DFT results

[r2SCAN] NaCdInI2Br2 (Pnma): magnetic moment = 0.00 μB/atom
[TASK] AlScZn2O5 (P6_3/mmc): calculated excess of the least direct gap over the band gap in TASK = 0.00 eV
[r2SCAN] TiPb2O2F4(1 0 0) surface (Aea2): surface energy = 0.60 J/m2
[r2SCAN] MoCaTeO6 (P-42_1m): mean surface energy of the equilibrium shape = 0.29 J/m², share of the equilibrium shape on its main form of face = 58 %, flatness of the equilibrium shape = 3.77, elongation of the equilibrium shape = 1, formation energy of a 5 nm particle = -2.089 eV per atom
[r2SCAN+rVV10] Sb3O4F7 (P2_1/m): bulk modulus = 37 GPa
[r2SCAN+rVV10] CsHf8Sb4Te8 (P-6m2): shear modulus = 12 GPa, Young's modulus = 29 GPa
[r2SCAN] Nb9NaC6Se6 (P-31m): shear modulus = 46 GPa, Young's modulus = 115 GPa
[HSE06] Rb2CdO2 (P21/c): calculated least direct gap = 2.49 eV
[r2SCAN] Ti6Sc2KC8 (Cmmm): magnetic moment = 0.00 μB/atom
[r2SCAN] Co2ReWB2 (Pmn2_1): density = 14.21 g/cm³, energy above competing phases = 0 meV/atom, cohesive energy = 6.53 eV/atom, states at Fermi level = 0.46 per eV per atom
[r2SCAN] Zr8Ga3Ge11BiTe (Amm2): shear modulus = 74 GPa, Young's modulus = 180 GPa
[LDA] ZnBe2Ca2SrSi3(1 1 2) surface (Cmcm): surface energy = 1.24 J/m2
[r2SCAN+rVV10] Li2NaSF (I4/mcm): bulk modulus = 49 GPa
[HSE06] NaTl8YTe6 (I4/m): calculated least direct gap = 1.04 eV, calculated band gap with spin-orbit coupling = 0.42 eV
[r2SCAN] BaThRh2 (Pmmn): formation energy = -0.64 eV/atom
[HSE06] rutile germania (P4_2/mnm): magnetic moment = 0.00 μB/atom
[r2SCAN] Li4Sr2YAlSiN6 (Cm): magnetic moment = 0.00 μB/atom
[r2SCAN+U] ZnNi12O16H10F4 (C2/m): formation energy = -1.36 eV/atom
[r2SCAN (on a learned potential's structures, which DFT didn't relax again where its forces were small, with any size correction from that potential's own relaxations)] Rb2Si4O9 (P63/m), ion: Cu, by: interstitial, directions: 1: migration barrier for interstitial Cu along the easiest path = 0.54 eV
[r2SCAN+rVV10] TlTaWMoSe6 (P-6): formation energy = -0.72 eV/atom
[HSE06] ordered CdTe0.75Se0.25 (P6_3mc): calculated least direct gap = 1.48 eV, calculated band gap with spin-orbit coupling = 1.21 eV
[derived from HSE06, and from the study of a defect (r2SCAN, against HSE06's band edges)] AlBiSr2O6 (P2_1/c), sodium substitutional on strontium: distance of the dopant's acceptor level from the nearer band edge = 0.66 eV
[HSE06+D3] Cs7AsS2 (Immm): magnetic moment = 0.00 μB/atom
[r2SCAN] RhAlLa2O6 (P2_1/m): bulk modulus = 189 GPa